DFT results

r2SCAN on HSE06 geometries predicts that carbon at the oxygen position in monoclinic HfO2 (space group P21/c) (charge +1, spin 1/2, on the O site with 3 Hf at a mean 2.08 Å, about C1 symmetry, nucleus: O with 3 Hf at 2.05 to 2.13 Å, 2.72 Å from the atom with the most spin) has a site spin magnetisation (Voronoi-cell integration) of 0.032 electrons. CCSD(T)//ωB97X-D3(BJ) predicts that the gas-phase dissociation SiMe2I → SiMeI + CH3 (remark: not checked against measurements) has a BDE at 0 K of 2.37 eV. r²SCAN predicts that oxygen at the selenium position in 2H-WSe2 (2H polytype, at the measured lattice, charge 0, C3v symmetry, local vibrational mode: the highest of 3) has a harmonic vibrational frequency of 526 cm⁻¹ and a ¹⁸O-labelled mode wavenumber in the harmonic approximation (label replacing the ¹⁶O of the defect) of 498 cm⁻¹. PBEsol (partly with r2SCAN force constants) + T-matrix and Boltzmann transport predicts that boron at the gallium position in cubic GaAs (1 × 10²⁰ neutral defects per cubic centimeter) (remark: the same calculation in r2SCAN missed its lab check) has a phonon thermal conductivity at room temperature with the defect's mass mismatch but unchanged force constants of 30.9 W/(m K) and a κ_lat at room temperature with the defect modeled as a pure force-constant perturbation of 29.0 W/(m K). RPBE on r2SCAN+rVV10 geometries gives isolated Mn atom on defective free-standing ML GaS (one V_S, upper face) (remark: not checked against measurements; leaving the opening costs more) an energy barrier for passing through the monolayer from its lowest-energy site of 2.66 eV. r2SCAN+rVV10 predicts that a single Zn adatom on free-standing monolayer h-BN with a six-atom ring vacancy (as adsorbed) (remark: this method missed its lab check) has a magnitude of z relative to the sheet midplane of 0.01 angstrom. ωB97X-D3(BJ) gives gaseous ZrH2F (name: fluorodihydridozirconium) a Zr–H distance (center to ligand) of 1.873 angstrom, a Zr–F distance of 1.897 angstrom, a ∠F–Zr–H of 117 ° and an angle subtended at Zr by two H atoms of 118 °. detailed balance with unit sticking on r2SCAN+rVV10//rev-vdW-DF2 gives HI/θ-CuAl2(001) (Al-terminated) (remark: the same calculation in rev-vdW-DF2 missed its lab check on binding energies; some starts fell apart, so it may be short-lived) a log10(k_des/s⁻¹) at 200 °C of 11.7, a log10(k_des/s⁻¹) at 300 °C of 12.1 and a log10(k_des/s⁻¹) at 400 °C of 12.4. r2SCAN ΔSCF predicts that a pair made of silicon at the zinc position and copper at the zinc position in wurtzite ZnO (charge +1, atom: Zn with 4 O at 1.98 to 2.00 Å and 1 Cu at 2.70 Å, 2.7 Å from the defect) (remark: such values missed their lab check, which had only other elements) has a Zn 2p core-level shift relative to the perfect crystal of 0.23 eV, an initial-state term of ΔEB(Zn 2p) (defective minus perfect crystal) of 0.31 eV and a final-state contribution to the Zn 2p core-level shift relative to the perfect crystal of -0.08 eV. rev-vdW-DF2 gives the elementary step CH3N(CH2)CH3* + * → CH3N(CH)CH3* + H* on W(110) a dTS(C-H), breaking bond of 1.62 angstrom, a magnitude of the imaginary frequency at the transition state in the rigid-slab approximation of 974 cm⁻¹, a net Bader charge of the adsorbate at the transition state of -0.73 e and a zero-point vibrational energy correction to the forward reaction barrier of -0.16 eV. DD-r2SCAN gives a pair made of the hydrogen interstitial and silicon at the gallium position in wurtzite GaN (lowest formation energy configuration for each q) (remark: the pair may not be bound; not checked against measurements) a trap level Et − Ev (2+/0) of 2.52 eV, a pressure derivative of the (+2/0) level position above the valence-band maximum of -16 meV/GPa and a shift per unit pressure of the (+2/0) trap depth measured from the conduction band edge, EC − ET of 54 meV/GPa. HSE06 predicts that L12 Ru3Nb (r²SCAN geometry) has a ⟨vF⟩ of 7.48 ×10⁵ m/s. LDA gives Pca2₁ Hf0.5Zr0.5O2 with 6.25% C on the cation sites (stress-free, Hf15Zr15C2O64 SQS supercell, one configuration) a mean static relative permittivity at constant strain of 21.4, a clamped static relative permittivity along a (long axis) of 19.3, a clamped static relative permittivity along b of 22.0 and a polar-axis (c) static dielectric constant, strain-clamped of 22.8. harmonic transition-state theory on RPBE//rev-vdW-DF2 gives the elementary step CCHCHCHCHCC* + * → CCHCHCCHCC* + H* on Ru(10-15) a log10 k_fwd (s⁻¹) at 200 °C of 5.1, a log10 k_fwd (s⁻¹) at 300 °C of 6.6, a log10 k_fwd (s⁻¹) at 400 °C of 7.7 and a 300 °C reverse rate constant per site at unit coverages, log10(k/s⁻¹) of 4.5. rev-vdW-DF2 predicts that on Mo(321), the step Mo((CH3)3CN)(a) → Mo(a) + (CH3)3CN(a) has a dTS(Mo-N), breaking bond of 3.16 angstrom, a magnitude of the imaginary frequency at the transition state in the rigid-slab approximation of 86 cm⁻¹, a net Bader charge of the adsorbate at the transition state of -0.90 e and a zero-point vibrational energy correction to the forward reaction barrier of -0.01 eV. r2SCAN+rVV10 predicts that free-standing α-Ga2O3 in the corundum structure (R-3c, (11-20) slab, thickness = 5 cation layers) (indexed with a = 5.0 Å, b = 5.0 Å, c = 13.4 Å, no adsorbates) (remark: the same calculation in HSE06 missed its lab check; the k-mesh can miss a band edge) has an IP (bulk VBM, average of both sides) of 8.39 eV.